DFT results

ordered W0.25Mo0.75S2 (Imm2) was studied in GLLB-SC (remark: doubtful), where its electron effective mass equals 0.59 electron masses.

Sb4Se3Te3 (Pmn21) (-0.5% biaxial strain in the (010) plane) was studied in PBE+D3(BJ) (remark: doubtful: the k-points may have missed a band edge, or a crossing of bands), where its electron effective mass equals 0.17 electron masses.